First-principles data

Compound & Space group & Theory & Result \\
\hline
C₂H₅LiS & P2₁/c, monoclinic & r2SCAN+rVV10 & in-plane electron effective mass 1.0 m₀; electron density-of-states effective mass 0.96 m₀; effective density of states at the conduction band edge at 300 K 2.4e+19 cm^-3; E_CB2 − E_CB1 0.52 eV; m_h* 4.1 m₀; in-plane m_h* 6.4 m₀ \\
C₆H₁₈HgMnN₄Sb₂Se₅ & P1̄, triclinic & r2SCAN+rVV10 & in-plane electron effective mass 0.47 m₀; electron density-of-states effective mass 3.3 m₀; effective density of states at the conduction band edge at 300 K 1.5e+20 cm^-3; splitting between the lowest CB and the next like-spin CB 0.10 eV; m_h* 5.0 m₀; in-plane m_h* 4.3 m₀ \\
CrPSe3 & P21/m & r2SCAN+rVV10 & in-plane electron effective mass 0.98 m₀; electron density-of-states effective mass 0.79 m₀; effective density of states at the conduction band edge at 300 K 1.7e+19 cm^-3; splitting between the lowest CB and the next like-spin CB 0.01 eV; separation between E_c↑ and E_c↓ 0.37 eV; m_h* 1.5 m₀ \\
Dy₂S₂ICl & Pmm2, orthorhombic & r2SCAN+rVV10 & in-plane electron effective mass 0.70 m₀; electron density-of-states effective mass 0.87 m₀; effective density of states at the conduction band edge at 300 K 2.1e+19 cm^-3; E_CB2 − E_CB1 0.33 eV; m_h* 0.76 m₀; in-plane m_h* 0.51 m₀ \\
C₂H₉Ag₂N₂S₃Sb & Pc, monoclinic & r2SCAN+rVV10 & in-plane electron effective mass 0.80 m₀; electron density-of-states effective mass 3.3 m₀; effective density of states at the conduction band edge at 300 K 1.5e+20 cm^-3; E_CB2 − E_CB1 0.01 eV; m_h* 4.3 m₀; in-plane m_h* 2.9 m₀ \\
YPS₄ & C2/m, monoclinic & r2SCAN+rVV10 & in-plane electron effective mass 0.80 m₀; electron density-of-states effective mass 1.5 m₀; effective density of states at the conduction band edge at 300 K 4.4e+19 cm^-3; E_CB2 − E_CB1 0.24 eV; m_h* 2.0 m₀; in-plane m_h* 1.7 m₀ \\
AuP₁₀ & P1̄, triclinic & r2SCAN+rVV10 & in-plane electron effective mass 0.73 m₀; electron density-of-states effective mass 1.9 m₀; effective density of states at the conduction band edge at 300 K 6.8e+19 cm^-3; E_CB2 − E_CB1 0.03 eV; m_h* 1.4 m₀; in-plane m_h* 1.3 m₀ \\
MnNb₂S₆ & C2/m, monoclinic & r2SCAN+rVV10 & in-plane electron effective mass 0.17 m₀; electron density-of-states effective mass 0.71 m₀; effective density of states at the conduction band edge at 300 K 1.5e+19 cm^-3; splitting between the lowest CB and the next like-spin CB 0.33 eV; m_h* 4.6 m₀; in-plane m_h* 3.6 m₀ \\
CuPd₃O₈ & C2/m, monoclinic & r2SCAN+rVV10 & in-plane electron effective mass 3.2 m₀; electron density-of-states effective mass 4.6 m₀; effective density of states at the conduction band edge at 300 K 2.5e+20 cm^-3; splitting between the lowest CB and the next like-spin CB 0.22 eV; m_h* 2.1 m₀; in-plane m_h* 1.5 m₀ \\
HgAuBr4 & C2/c & r2SCAN+rVV10 & in-plane electron effective mass 5.8 m₀; electron density-of-states effective mass 7.3 m₀; effective density of states at the conduction band edge at 300 K 4.9e+20 cm^-3; splitting between the lowest CB and the next like-spin CB 0.00 eV; m_h* 2.5 m₀; in-plane m_h* 3.7 m₀ \\
NpCl₄ & C2/m, monoclinic & r2SCAN+rVV10 & in-plane electron effective mass 6.5 m₀; electron density-of-states effective mass 5.8 m₀; effective density of states at the conduction band edge at 300 K 3.5e+20 cm^-3; splitting between the lowest CB and the next like-spin CB 0.04 eV; separation between E_c↑ and E_c↓ 0.88 eV; m_h* 6.6 m₀ \\
C₁₈H₂₈FeN₁₄O₂Se₂ & P1̄, triclinic & r2SCAN+rVV10 & in-plane electron effective mass 8.4 m₀; electron density-of-states effective mass 7.0 m₀; effective density of states at the conduction band edge at 300 K 4.6e+20 cm^-3; E_CB2 − E_CB1 0.00 eV; m_h* 5.7 m₀; in-plane m_h* 24 m₀ \\